Relaxed structures from a DFT study of an adatom of Cl on free-standing monolayer SnO

They can include metastable forms and reference structures, such as a clean host or a free molecule. Learned potentials proposed many of the starting structures, and made any amorphous part.

A slab (ClO50Sn50, charge +2, net moment 1 μB), relaxed in r2SCAN+rVV10:
101
Lattice="18.7767 0 0 0 18.7767 0 0 0 18" pbc="T T F"
Sn 5.357 5.518 6.887
Sn 9.579 5.666 6.891
Sn 17.059 13.15 6.95
Sn 16.945 16.869 6.94
Sn 13.186 1.968 7.044
Sn 12.865 12.928 6.991
Sn 12.844 16.943 6.955
Sn 1.777 1.731 7.085
Sn 16.83 1.757 7.069
Sn 5.655 1.924 7.094
Sn 9.487 2.044 7.075
Sn 1.657 5.528 7.061
Sn 16.945 5.646 7.133
Sn 13.403 5.739 7.1
Sn 5.488 9.302 7.072
Sn 9.334 9.259 7.063
Sn 13.231 9.384 7.071
Sn 1.865 9.456 7.079
Sn 17.039 9.512 7.076
Sn 9.219 13.025 7.143
Sn 2.113 13.285 7.117
Sn 2.064 16.918 7.126
Sn 9.334 16.946 7.145
Sn 5.722 13.166 7.178
Sn 5.809 17.021 7.192
O 7.445 5.608 7.72
O 14.919 13.093 7.984
O 14.762 16.791 8.027
O 13.017 0.006 8.095
O 11.476 5.747 8.122
O 1.756 7.496 8.132
O 11.239 9.277 8.142
O 0.133 13.337 8.114
O 12.924 14.852 8.13
O 0.023 16.803 8.077
O 9.455 0.176 8.205
O 3.727 1.849 8.166
O 7.616 2.126 8.242
O 1.693 3.576 8.235
O 16.875 3.652 8.179
O 13.322 3.845 8.23
O 3.505 5.504 8.187
O 5.447 7.302 8.184
O 17.024 7.639 8.206
O 7.369 9.114 8.215
O 15.169 9.543 8.209
O 5.627 11.147 8.219
O 1.998 11.413 8.238
O 9.306 14.969 8.217
O 16.793 15.012 8.208
O 16.77 18.542 8.244
O 18.638 1.655 8.278
O 14.996 1.773 8.305
O 11.343 2.063 8.266
O 5.55 3.805 8.262
O 9.496 3.984 8.252
O 9.366 7.371 8.277
O 13.336 7.624 8.339
O 3.687 9.325 8.313
O 9.23 11.035 8.272
O 13.073 11.201 8.313
O 17.018 11.466 8.264
O 11.069 12.963 8.29
O 5.81 15.106 8.291
O 3.963 17.017 8.34
O 5.794 0.179 8.365
O 18.706 5.574 8.434
O 15.199 5.717 8.44
O 0.087 9.559 8.353
O 3.945 13.219 8.419
O 2.085 15.129 8.41
O 11.169 16.881 8.366
O 1.888 18.697 8.387
O 7.485 13.041 8.499
O 7.631 17.033 8.489
Sn 14.853 14.939 8.81
Sn 7.398 7.228 9.102
Sn 7.521 3.999 9.219
Sn 11.273 0.107 9.423
Sn 3.609 3.689 9.398
Sn 11.406 3.921 9.406
Sn 3.578 7.385 9.389
Sn 11.364 7.498 9.408
Sn 11.165 11.1 9.447
Sn 15.065 11.338 9.387
Sn 0.113 11.445 9.433
Sn 11.127 14.931 9.447
Sn 0.097 15.073 9.405
Sn 18.704 18.615 9.436
Sn 14.894 18.66 9.364
Sn 3.823 0.083 9.502
Sn 7.641 0.202 9.515
Sn 18.677 3.604 9.468
Sn 15.102 3.727 9.478
Sn 0.023 7.567 9.466
Sn 15.199 7.651 9.488
Sn 7.424 11.085 9.493
Sn 3.797 11.257 9.483
Sn 7.567 15.043 9.563
Sn 3.955 15.122 9.554
Cl 14.808 14.933 11.113

A slab (ClO50Sn50, charge +2, net moment 1 μB), relaxed in r2SCAN+rVV10:
101
Lattice="18.7767 0 0 0 18.7767 0 0 0 18" pbc="T T F"
Sn 12.991 1.918 6.91
Sn 17.101 2.153 6.926
Sn 17.104 16.842 6.903
Sn 13.185 16.881 6.911
Sn 12.951 5.575 7.022
Sn 16.845 5.665 7.038
Sn 1.736 12.981 7.033
Sn 16.875 12.967 7.042
Sn 5.564 13.162 7.04
Sn 13.262 13.184 7.043
Sn 9.49 13.289 7.041
Sn 9.317 16.843 7.046
Sn 1.82 16.858 7.024
Sn 9.231 1.676 7.068
Sn 5.584 1.753 7.11
Sn 2.026 2.008 7.054
Sn 9.313 5.577 7.104
Sn 1.985 5.747 7.088
Sn 16.762 9.229 7.079
Sn 1.862 9.31 7.058
Sn 13.059 9.356 7.072
Sn 5.769 9.543 7.056
Sn 9.471 9.549 7.061
Sn 5.463 16.754 7.071
Sn 5.828 5.698 7.383
O 15.033 1.993 7.982
O 16.974 14.988 8.016
O 13.252 0.015 8.127
O 1.895 0.074 8.117
O 17.049 0.261 8.056
O 11.178 1.7 8.122
O 14.855 5.553 8.11
O 0.052 5.696 8.12
O 9.381 7.567 8.118
O 7.535 13.252 8.1
O 1.693 14.906 8.117
O 11.348 16.934 8.053
O 15.275 17.023 8.09
O 0.153 2.104 8.157
O 9.264 3.555 8.193
O 12.975 3.662 8.192
O 5.723 3.772 8.23
O 12.947 7.401 8.205
O 5.877 7.624 8.242
O 18.692 9.215 8.16
O 3.872 9.401 8.154
O 16.785 11.07 8.242
O 13.167 11.29 8.166
O 9.515 11.476 8.238
O 3.597 13.044 8.175
O 11.438 13.313 8.221
O 13.352 15.165 8.183
O 7.375 16.774 8.162
O 5.469 18.621 8.233
O 7.377 1.685 8.341
O 2.061 3.937 8.287
O 16.915 3.852 8.292
O 11.075 5.514 8.314
O 3.986 5.778 8.317
O 14.86 9.24 8.299
O 7.65 9.59 8.289
O 1.801 11.09 8.28
O 5.667 11.365 8.291
O 18.666 12.949 8.302
O 15.086 13.127 8.325
O 5.47 14.926 8.333
O 9.446 15.093 8.343
O 3.565 16.779 8.294
O 18.765 16.969 8.286
O 3.805 1.92 8.386
O 16.771 7.385 8.352
O 1.976 7.53 8.388
O 11.25 9.453 8.352
O 9.287 18.612 8.353
O 7.593 5.624 8.516
Sn 15.161 0.131 8.795
Sn 0.083 0.127 9.346
Sn 14.938 3.771 9.34
Sn 11.147 3.603 9.39
Sn 0.08 3.893 9.404
Sn 14.848 7.381 9.428
Sn 11.17 7.499 9.426
Sn 18.737 7.464 9.44
Sn 3.865 7.663 9.448
Sn 18.688 11.077 9.432
Sn 3.727 11.244 9.403
Sn 14.964 11.181 9.446
Sn 11.345 11.399 9.43
Sn 7.595 11.463 9.413
Sn 3.563 14.889 9.417
Sn 18.717 14.938 9.371
Sn 7.458 14.988 9.421
Sn 11.393 15.129 9.39
Sn 15.172 15.06 9.353
Sn 3.658 18.694 9.443
Sn 11.252 18.69 9.366
Sn 7.539 3.581 9.5
Sn 3.84 3.802 9.483
Sn 7.684 7.708 9.469
Sn 7.369 18.571 9.461
Cl 15.193 0.184 11.097

A slab (ClO50Sn50, charge +1), relaxed in r2SCAN+rVV10:
101
Lattice="18.7767 0 0 0 18.7767 0 0 0 18" pbc="T T F"
Sn 12.929 1.923 6.907
Sn 16.923 2.09 6.903
Sn 13.12 16.691 6.905
Sn 17.085 16.875 6.903
Sn 9.383 1.748 7.037
Sn 1.993 2.018 7.02
Sn 1.952 5.574 7.035
Sn 5.815 5.627 7.031
Sn 16.777 5.637 7.037
Sn 9.419 5.704 7.037
Sn 12.983 5.755 7.023
Sn 1.878 9.206 7.033
Sn 5.62 9.4 7.014
Sn 9.378 9.577 7.032
Sn 17.045 13.027 7.024
Sn 1.819 13.092 7.033
Sn 13.286 13.119 7.041
Sn 5.442 13.157 7.029
Sn 9.332 13.183 7.034
Sn 9.293 16.736 7.018
Sn 1.872 17.036 7.033
Sn 5.751 1.86 7.066
Sn 16.912 9.267 7.069
Sn 13.147 9.486 7.069
Sn 5.532 16.895 7.063
O 18.77 2.061 8.027
O 12.949 3.768 8.041
O 17.066 15.029 8.031
O 11.282 16.705 8.043
O 16.885 0.222 8.064
O 14.797 1.894 8.07
O 9.453 3.689 8.094
O 18.719 5.546 8.093
O 3.928 5.591 8.132
O 9.398 7.684 8.125
O 1.842 11.113 8.114
O 7.346 13.177 8.111
O 11.351 13.203 8.096
O 1.786 15.107 8.097
O 15.218 16.907 8.074
O 13.134 18.578 8.054
O 1.884 0.197 8.22
O 3.875 1.958 8.206
O 5.839 3.745 8.218
O 16.717 3.767 8.25
O 14.823 5.653 8.201
O 5.761 7.518 8.182
O 13.039 7.623 8.226
O 0.019 9.181 8.238
O 3.75 9.26 8.205
O 15.034 9.371 8.249
O 7.492 9.539 8.192
O 11.254 9.587 8.218
O 17.007 11.143 8.208
O 5.481 11.281 8.192
O 15.227 13.115 8.229
O 5.433 15.021 8.235
O 13.335 15.001 8.237
O 7.416 16.787 8.201
O 18.765 17.089 8.239
O 9.388 18.569 8.2
O 11.252 1.708 8.252
O 7.615 1.769 8.291
O 1.965 3.805 8.334
O 7.669 5.668 8.312
O 11.184 5.722 8.333
O 1.921 7.329 8.295
O 16.82 7.403 8.295
O 13.25 11.342 8.293
O 9.353 11.439 8.31
O 0.055 13.075 8.338
O 3.57 13.129 8.299
O 9.326 14.943 8.335
O 3.656 16.997 8.269
O 5.645 18.76 8.261
Sn 15.008 0.013 8.789
Sn 0.007 0.199 9.329
Sn 14.822 3.785 9.332
Sn 15.215 14.998 9.336
Sn 11.251 18.582 9.329
Sn 3.765 0.092 9.421
Sn 7.651 3.733 9.408
Sn 11.209 3.743 9.366
Sn 3.914 3.798 9.404
Sn 18.76 3.793 9.362
Sn 3.856 7.426 9.382
Sn 18.775 7.355 9.41
Sn 14.925 7.511 9.425
Sn 7.577 7.618 9.381
Sn 11.193 7.666 9.407
Sn 0.062 11.117 9.406
Sn 3.661 11.182 9.381
Sn 15.133 11.24 9.427
Sn 7.402 11.359 9.38
Sn 11.285 11.4 9.408
Sn 3.603 15.049 9.405
Sn 7.369 14.958 9.402
Sn 11.301 14.963 9.364
Sn 0.03 15.054 9.362
Sn 7.518 18.659 9.42
Cl 15.006 0.012 11.097

A slab (ClO50Sn50, net moment 1 μB), relaxed in r2SCAN+rVV10:
101
Lattice="18.7767 0 0 0 18.7767 0 0 0 18" pbc="T T F"
Sn 5.802 1.935 6.916
Sn 16.77 1.87 6.945
Sn 2.002 1.971 6.904
Sn 16.773 5.515 6.945
Sn 1.861 5.551 6.915
Sn 5.756 5.71 6.92
Sn 9.483 5.763 6.95
Sn 1.796 9.257 6.934
Sn 16.91 9.327 6.926
Sn 13.242 9.486 6.938
Sn 13.259 13.194 6.932
Sn 17.028 13.211 6.915
Sn 13.111 16.833 6.943
Sn 16.96 17.008 6.95
Sn 9.398 1.841 6.951
Sn 12.997 1.783 6.97
Sn 13.084 5.649 6.959
Sn 5.566 9.374 6.962
Sn 9.43 9.521 6.961
Sn 5.458 13.087 7.021
Sn 9.324 13.096 6.974
Sn 1.863 13.161 6.992
Sn 9.296 16.733 6.956
Sn 5.593 16.861 7
Sn 1.972 17.008 7.036
O -0.001 1.945 7.918
O 5.748 0.03 8.038
O 3.933 1.996 8.025
O 9.455 3.817 8.014
O 18.683 5.478 8.037
O 3.821 5.619 7.993
O 1.798 11.167 8.029
O 16.989 11.27 8.005
O 11.321 13.145 8.008
O 9.328 18.638 8.042
O 14.849 1.791 8.122
O 13.005 3.703 8.064
O 5.821 3.857 8.084
O 7.653 5.773 8.125
O 1.797 7.344 8.133
O 16.83 7.388 8.072
O 13.174 7.595 8.069
O 9.483 7.691 8.132
O 3.641 9.256 8.107
O 7.493 9.461 8.063
O 11.373 9.553 8.085
O 13.305 11.372 8.135
O 7.359 13.061 8.104
O 15.198 13.232 8.098
O 1.884 15.126 8.135
O 17.03 15.152 8.057
O 11.187 16.734 8.08
O 15.054 16.939 8.052
O 16.886 0.08 8.224
O 1.974 0.214 8.203
O 11.167 1.781 8.23
O 7.62 1.903 8.209
O 1.935 3.748 8.183
O 16.746 3.654 8.187
O 14.899 5.567 8.169
O 11.286 5.734 8.225
O 5.664 7.532 8.173
O 18.724 9.254 8.164
O 15.104 9.413 8.161
O 5.467 11.188 8.193
O 0.051 13.173 8.194
O 9.302 14.872 8.218
O 5.492 14.963 8.174
O 13.218 15.012 8.18
O 7.441 16.763 8.178
O 0.073 17.096 8.167
O 13.018 18.649 8.153
O 9.385 11.323 8.255
O 3.608 13.096 8.287
O 3.781 17.009 8.277
Sn 0.084 0.146 9.185
Sn 3.89 3.808 9.246
Sn 14.865 3.683 9.312
Sn 18.741 3.693 9.259
Sn 7.634 3.843 9.282
Sn 11.218 3.762 9.307
Sn 3.728 7.419 9.275
Sn 18.701 7.361 9.275
Sn 15.003 7.5 9.292
Sn 7.572 7.614 9.298
Sn 11.335 7.657 9.302
Sn 3.607 11.151 9.329
Sn 7.426 11.249 9.327
Sn 18.771 11.217 9.271
Sn 15.164 11.331 9.274
Sn 11.36 11.357 9.294
Sn 7.405 14.913 9.344
Sn 11.264 14.933 9.295
Sn 15.135 15.078 9.271
Sn 11.157 18.629 9.3
Sn 7.528 18.728 9.291
Sn 14.932 18.737 9.317
Sn 3.893 0.146 9.351
Sn 3.686 15.05 9.41
Sn 0.04 15.098 9.353
Cl 1.287 17.717 11.096

A slab (ClO50Sn50, net moment 1 μB), relaxed in HSE06:
101
Lattice="18.8887 0 0 0 18.8887 0 0 0 18" pbc="T T F"
Sn 9.447 1.848 6.899
Sn 13.071 1.781 6.907
Sn 16.887 1.89 6.884
Sn 2.04 2.017 6.865
Sn 5.845 1.964 6.88
Sn 16.864 5.548 6.879
Sn 1.887 5.598 6.864
Sn 13.156 5.681 6.894
Sn 5.816 5.765 6.874
Sn 9.557 5.807 6.893
Sn 1.798 9.3 6.879
Sn 5.615 9.431 6.898
Sn 17.004 9.386 6.874
Sn 9.516 9.604 6.898
Sn 13.338 9.568 6.883
Sn 1.863 13.222 6.927
Sn 5.488 13.155 6.943
Sn 9.395 13.189 6.912
Sn 13.365 13.304 6.888
Sn 17.149 13.312 6.88
Sn 9.347 16.832 6.902
Sn 13.2 16.939 6.896
Sn 5.625 16.973 6.937
Sn 17.086 17.127 6.902
Sn 1.999 17.127 6.964
O 0.018 1.988 7.852
O 9.521 3.842 7.941
O 3.869 5.679 7.931
O 17.098 11.347 7.938
O 11.409 13.249 7.938
O 5.785 0.037 7.975
O 14.939 1.796 8.038
O 3.984 2.04 7.994
O 13.071 3.709 7.984
O 5.885 3.912 8.031
O 18.788 5.514 7.951
O 16.91 7.422 8.001
O 13.256 7.652 7.979
O 3.665 9.304 8.021
O 7.564 9.538 7.98
O 11.47 9.647 8.022
O 1.794 11.213 7.965
O 7.397 13.138 8.013
O 1.907 15.22 8.024
O 17.172 15.275 8.017
O 11.25 16.831 8.009
O 15.167 17.055 7.985
O 9.37 18.737 7.984
O 2.008 0.249 8.143
O 16.838 3.68 8.115
O 1.968 3.802 8.133
O 14.967 5.591 8.095
O 7.735 5.835 8.069
O 1.806 7.386 8.083
O 5.726 7.599 8.119
O 9.575 7.767 8.051
O 18.819 9.293 8.097
O 15.198 9.48 8.11
O 5.5 11.248 8.116
O 13.416 11.476 8.073
O 15.323 13.347 8.053
O 5.508 15.041 8.081
O 13.317 15.124 8.138
O 7.47 16.852 8.109
O 0.118 17.233 8.106
O 13.098 18.753 8.099
O 17.012 0.097 8.157
O 11.225 1.775 8.157
O 7.671 1.921 8.162
O 11.363 5.773 8.164
O 9.46 11.417 8.185
O 3.618 13.154 8.198
O 0.065 13.256 8.155
O 9.353 14.959 8.157
O 3.805 17.119 8.205
Sn 0.109 0.174 9.109
Sn 14.947 3.7 9.223
Sn 18.854 3.737 9.18
Sn 11.289 3.779 9.224
Sn 3.935 3.864 9.186
Sn 7.702 3.882 9.214
Sn 18.8 7.397 9.196
Sn 3.765 7.48 9.201
Sn 15.083 7.541 9.209
Sn 7.65 7.688 9.218
Sn 11.422 7.718 9.217
Sn 3.631 11.21 9.239
Sn 7.482 11.328 9.235
Sn 18.882 11.275 9.201
Sn 15.27 11.415 9.207
Sn 11.446 11.453 9.217
Sn 11.334 15.034 9.223
Sn 15.248 15.197 9.212
Sn 11.221 18.737 9.226
Sn 7.568 18.837 9.221
Sn 15.037 18.861 9.238
Sn 3.919 0.149 9.284
Sn 7.436 14.994 9.254
Sn 3.708 15.128 9.304
Sn 0.079 15.21 9.276
Cl 1.189 17.973 11.136

A slab (ClO50Sn50, charge -1), relaxed in r2SCAN+rVV10:
101
Lattice="18.7767 0 0 0 18.7767 0 0 0 18" pbc="T T F"
Sn 5.695 1.762 7.023
Sn 9.467 1.798 6.976
Sn 13.115 1.93 6.975
Sn 16.813 1.969 7.011
Sn 1.969 5.512 6.954
Sn 5.741 5.531 6.975
Sn 9.354 5.68 6.998
Sn 16.857 5.653 6.976
Sn 13.014 5.757 6.997
Sn 1.968 9.326 6.952
Sn 16.978 9.299 6.975
Sn 5.604 9.444 6.976
Sn 13.102 9.41 6.998
Sn 9.28 9.5 6.996
Sn 13.253 13.032 6.976
Sn 17.004 13.083 7.025
Sn 9.347 13.167 6.976
Sn 5.497 13.281 7.026
Sn 9.457 16.804 6.952
Sn 13.264 16.818 6.956
Sn 1.843 1.851 7.072
Sn 1.827 13.257 7.091
Sn 5.524 16.934 7.091
Sn 16.917 16.944 7.074
Sn 1.773 16.999 7.288
O 0.039 5.59 8.036
O 5.677 7.48 8.048
O 13.18 18.753 8.037
O 16.755 0.113 8.122
O 3.802 1.861 8.116
O 18.675 2.019 8.118
O 9.43 3.732 8.068
O 13.021 3.874 8.106
O 3.893 5.506 8.117
O 14.906 5.745 8.095
O 2.01 7.378 8.095
O 9.281 7.621 8.126
O 0.13 9.253 8.114
O 15.048 9.33 8.071
O 11.162 9.489 8.124
O 1.91 11.231 8.071
O 5.538 11.362 8.126
O 11.312 13.093 8.052
O 7.426 13.236 8.117
O 13.275 14.888 8.109
O 16.903 14.983 8.111
O 11.403 16.771 8.102
O 7.553 16.853 8.07
O 9.521 18.644 8.113
O 7.66 1.761 8.179
O 11.298 1.847 8.22
O 14.897 2.005 8.217
O 5.779 3.635 8.167
O 1.924 3.726 8.239
O 16.783 3.877 8.225
O 7.554 5.606 8.244
O 11.15 5.747 8.232
O 16.937 7.465 8.22
O 13.03 7.613 8.236
O 3.79 9.352 8.198
O 7.41 9.493 8.205
O 17.009 11.109 8.172
O 13.18 11.211 8.238
O 9.295 11.364 8.211
O 15.14 12.996 8.18
O 9.44 14.98 8.197
O 15.043 16.868 8.246
O 0.013 13.076 8.282
O 3.658 13.225 8.251
O 5.558 15.108 8.262
O 5.704 18.747 8.277
O 1.781 0.143 8.438
O 1.768 15.094 8.387
O 3.682 16.995 8.38
O 18.625 17 8.439
Sn 14.974 0.047 9.325
Sn 3.848 3.676 9.331
Sn 7.608 3.666 9.335
Sn 11.223 3.782 9.327
Sn 18.745 3.797 9.324
Sn 14.903 3.874 9.331
Sn 0.105 7.412 9.284
Sn 3.837 7.42 9.282
Sn 14.997 7.538 9.326
Sn 7.457 7.552 9.326
Sn 0.087 11.161 9.329
Sn 15.112 11.158 9.336
Sn 3.711 11.293 9.33
Sn 11.236 11.312 9.326
Sn 7.4 11.381 9.336
Sn 11.366 14.938 9.282
Sn 15.096 14.936 9.332
Sn 7.494 15.057 9.33
Sn 7.615 18.679 9.329
Sn 11.36 18.679 9.286
Sn 11.146 7.628 9.353
Sn 3.729 0.066 9.55
Sn 18.672 0.108 9.556
Sn 3.673 15.098 9.556
Sn 18.699 15.054 9.552
Cl 1.707 17.061 11.048

A slab (ClO50Sn50, charge -2, net moment 1 μB), relaxed in r2SCAN+rVV10:
101
Lattice="18.7767 0 0 0 18.7767 0 0 0 18" pbc="T T F"
Sn 5.621 1.923 6.942
Sn 9.495 2.085 6.948
Sn 12.984 12.988 6.943
Sn 1.9 16.91 6.901
Sn 16.697 16.867 6.913
Sn 5.412 5.576 6.995
Sn 9.396 5.716 6.976
Sn 9.3 9.213 6.983
Sn 5.482 9.342 6.992
Sn 13.232 9.341 6.998
Sn 1.868 9.513 7.01
Sn 17.034 9.509 6.992
Sn 9.332 12.963 6.985
Sn 5.748 13.134 6.972
Sn 16.884 13.28 6.954
Sn 1.948 13.354 6.975
Sn 9.432 16.949 6.974
Sn 12.969 16.878 6.955
Sn 5.839 16.969 6.973
Sn 1.721 1.668 7.112
Sn 13.246 1.994 7.059
Sn 1.77 5.514 7.052
Sn 17.008 5.518 7.144
Sn 13.362 5.711 7.06
Sn 16.904 1.705 7.287
O 18.707 16.54 7.545
O 13.005 0.053 8.016
O 9.475 0.175 8.015
O 7.603 2.075 8.044
O 7.363 5.648 8.017
O 11.373 5.778 8.048
O 11.258 9.237 8.033
O 14.884 13.089 8
O 12.873 14.845 8.022
O 9.385 14.939 7.992
O 5.835 0.122 8.096
O 3.721 1.765 8.089
O 5.397 7.447 8.144
O 1.836 7.562 8.063
O 17.052 7.607 8.099
O 7.348 9.222 8.112
O 15.173 9.488 8.12
O 5.624 11.233 8.125
O 1.925 11.485 8.128
O 3.901 13.25 8.104
O 0.042 13.365 8.068
O 5.883 15.021 8.067
O 4.073 16.929 8.136
O 11.32 2.096 8.182
O 1.79 3.59 8.161
O 5.521 3.728 8.187
O 13.247 3.907 8.229
O 9.436 3.966 8.2
O 3.666 9.467 8.249
O 0.078 9.574 8.239
O 9.291 11.001 8.161
O 13.092 11.142 8.213
O 16.973 11.45 8.151
O 11.108 12.906 8.202
O 16.688 15.031 8.228
O 2.066 15.167 8.217
O 14.68 16.741 8.164
O 16.607 18.562 8.178
O 3.573 5.542 8.273
O 0.04 5.629 8.336
O 15.202 5.711 8.309
O 9.311 7.446 8.301
O 13.324 7.582 8.281
O 7.577 13.007 8.258
O 11.176 16.899 8.273
O 7.681 16.984 8.257
O 1.936 18.561 8.268
O 14.962 1.886 8.404
O 16.956 3.693 8.414
O 18.75 1.676 8.485
Sn 18.729 15.272 9.203
Sn 11.274 0.115 9.287
Sn 7.641 0.173 9.267
Sn 7.476 3.84 9.274
Sn 11.348 3.93 9.331
Sn 7.342 7.417 9.309
Sn 3.599 7.493 9.348
Sn 11.325 7.504 9.332
Sn 0.055 7.582 9.344
Sn 7.451 11.109 9.334
Sn 11.196 11.065 9.321
Sn 15.053 11.33 9.284
Sn 3.764 11.394 9.316
Sn 0.053 11.519 9.309
Sn 11.159 14.916 9.288
Sn 14.799 14.936 9.272
Sn 7.627 15.006 9.31
Sn 3.937 15.117 9.292
Sn 3.841 18.736 9.325
Sn 3.632 3.601 9.353
Sn 15.223 7.61 9.366
Sn 14.905 18.646 9.421
Sn 0.032 3.617 9.596
Sn 15.09 3.746 9.556
Sn 0.342 0.154 10.005
Cl 16.984 1.559 11.099

A slab (ClO50Sn50, charge -2, net moment 1 μB), relaxed in HSE06:
101
Lattice="18.8887 0 0 0 18.8887 0 0 0 18" pbc="T T F"
Sn 5.595 5.438 6.673
Sn 1.914 5.564 6.832
Sn 9.346 5.569 6.842
Sn 13.285 5.872 6.772
Sn 17.032 5.872 6.767
Sn 13.097 9.505 6.818
Sn 17.132 9.612 6.824
Sn 13.064 13.082 6.833
Sn 16.923 1.815 6.94
Sn 13.356 1.894 6.892
Sn 9.612 1.96 6.923
Sn 5.629 9.317 6.917
Sn 9.157 9.291 6.857
Sn 2.127 9.45 6.875
Sn 9.31 13.238 6.88
Sn 5.704 13.378 6.929
Sn 9.581 17.148 6.914
Sn 5.706 17.294 6.926
Sn 1.653 1.803 6.982
Sn 17.019 13.216 6.993
Sn 2.035 13.368 6.961
Sn 13.297 16.85 7.026
Sn 1.765 17.045 7.027
Sn 5.633 2.084 7.092
Sn 16.857 16.782 7.21
O 15.016 12.844 7.681
O 16.963 3.925 7.816
O 11.398 5.818 7.848
O 15.126 9.598 7.806
O 13.36 3.981 7.866
O 18.849 5.829 7.939
O 15.189 5.938 7.95
O 11.053 9.331 7.893
O 0.265 9.495 7.95
O 9.161 11.231 7.891
O 12.971 14.895 7.91
O 7.742 1.974 8.031
O 1.578 3.746 7.955
O 9.674 3.829 8.04
O 3.793 5.341 8.024
O 7.385 5.343 7.993
O 5.585 7.357 7.963
O 2.058 7.459 7.956
O 13.219 7.74 8.041
O 17.088 7.809 7.991
O 2.138 11.407 7.98
O 5.684 11.39 7.959
O 9.452 15.226 7.975
O 5.744 15.381 8.02
O 3.759 17.208 8.007
O 7.683 17.235 8.02
O 13.359 18.887 8.034
O 9.655 0.123 8.111
O 3.502 1.874 8.085
O 11.576 1.977 8.105
O 9.214 7.355 8.052
O 12.967 11.207 8.139
O 17.199 11.35 8.132
O 11.049 13.071 8.11
O 0.209 13.251 8.11
O 11.441 17.042 8.143
O 16.83 18.751 8.14
O 18.638 1.839 8.225
O 15.147 1.99 8.154
O 7.384 9.291 8.199
O 3.876 9.395 8.214
O 3.926 13.404 8.173
O 7.522 13.357 8.151
O 1.998 15.236 8.181
O 1.648 18.832 8.235
O 5.693 0.114 8.294
O 18.727 16.841 8.28
O 16.922 14.821 8.475
O 14.989 16.79 8.477
O 5.604 3.175 8.924
Sn 11.514 3.932 9.118
Sn 18.72 3.882 9.14
Sn 15.164 3.982 9.093
Sn 11.237 7.549 9.109
Sn 0.109 7.636 9.11
Sn 15.163 7.781 9.1
Sn 15.032 11.325 9.1
Sn 3.823 7.344 9.19
Sn 7.377 7.297 9.2
Sn 11.058 11.199 9.16
Sn 0.218 11.35 9.187
Sn 7.456 11.309 9.198
Sn 3.902 11.387 9.228
Sn 11.288 15.024 9.184
Sn 3.893 15.323 9.244
Sn 7.608 15.313 9.185
Sn 3.716 0.069 9.294
Sn 7.668 0.14 9.257
Sn 11.5 0.058 9.252
Sn 15.057 0.012 9.388
Sn 3.614 3.651 9.379
Sn 7.595 3.689 9.379
Sn 0.08 15.01 9.443
Sn 18.701 18.825 9.399
Sn 15.166 15.042 9.686
Cl 16.556 16.482 11.327

A slab (ClO50Sn50, charge +1), relaxed in HSE06:
101
Lattice="18.8887 0 0 0 18.8887 0 0 0 18" pbc="T T F"
Sn 16.785 1.93 6.907
Sn 1.957 2.121 6.907
Sn 16.986 16.791 6.906
Sn 2.128 16.971 6.906
Sn 13.233 1.736 7.042
Sn 5.832 2.063 7.015
Sn 5.773 5.621 7.039
Sn 1.765 5.656 7.036
Sn 9.679 5.682 7.032
Sn 13.279 5.749 7.038
Sn 16.832 5.794 7.01
Sn 5.683 9.234 7.034
Sn 9.462 9.462 7.019
Sn 13.241 9.669 7.031
Sn 2.071 13.09 7.015
Sn 5.618 13.145 7.039
Sn 9.245 13.221 7.036
Sn 17.178 13.231 7.038
Sn 13.175 13.276 7.037
Sn 13.11 16.824 7.014
Sn 5.675 17.146 7.04
Sn 9.587 1.882 7.066
Sn 1.902 9.308 7.065
Sn 17.02 9.559 7.063
Sn 9.334 16.985 7.067
O 3.822 2.124 7.987
O 16.773 3.79 7.995
O 2.128 15.109 7.984
O 15.124 16.78 7.99
O 1.895 0.322 8.102
O 18.603 1.889 8.086
O 13.315 3.69 8.077
O 3.723 5.574 8.075
O 7.781 5.65 8.107
O 13.263 7.761 8.095
O 5.641 11.137 8.104
O 11.164 13.253 8.09
O 15.234 13.318 8.081
O 5.577 15.194 8.08
O 0.322 17.033 8.097
O 17.033 18.603 8.095
O 5.709 0.232 8.191
O 15.117 1.666 8.244
O 7.717 2.002 8.212
O 9.7 3.789 8.2
O 18.67 5.675 8.175
O 9.633 7.579 8.182
O 16.893 7.677 8.2
O 3.796 9.203 8.213
O 7.574 9.291 8.184
O 0.015 9.427 8.245
O 11.351 9.631 8.182
O 15.127 9.68 8.212
O 2.013 11.192 8.194
O 9.293 11.343 8.198
O 0.252 13.208 8.206
O 9.223 15.092 8.227
O 17.249 15.125 8.24
O 11.217 16.868 8.197
O 3.79 17.23 8.247
O 13.215 18.649 8.196
O 9.458 18.871 8.237
O 11.452 1.768 8.282
O 1.696 3.779 8.253
O 5.801 3.864 8.335
O 11.548 5.713 8.319
O 15.029 5.765 8.336
O 1.795 7.43 8.277
O 5.726 7.359 8.312
O 17.14 11.439 8.262
O 13.218 11.545 8.314
O 3.86 13.122 8.341
O 7.355 13.186 8.306
O 13.154 15.028 8.338
O 7.455 17.098 8.275
Sn 0.019 0.018 8.785
Sn 3.821 0.235 9.309
Sn 3.8 3.83 9.34
Sn 15.064 3.771 9.34
Sn 18.677 3.8 9.304
Sn 0.248 15.102 9.31
Sn 3.833 15.122 9.341
Sn 15.15 15.067 9.339
Sn 15.105 18.662 9.309
Sn 7.583 0.106 9.4
Sn 7.762 3.85 9.385
Sn 11.509 3.756 9.387
Sn 3.775 7.386 9.387
Sn 7.692 7.471 9.365
Sn 18.787 7.547 9.395
Sn 11.448 7.684 9.363
Sn 15.055 7.732 9.382
Sn 3.85 11.152 9.384
Sn 7.466 11.226 9.367
Sn 0.132 11.317 9.398
Sn 11.245 11.442 9.365
Sn 15.165 11.5 9.385
Sn 11.181 15.037 9.384
Sn 7.397 15.129 9.39
Sn 11.338 18.761 9.399
Cl 0.015 0.025 11.094
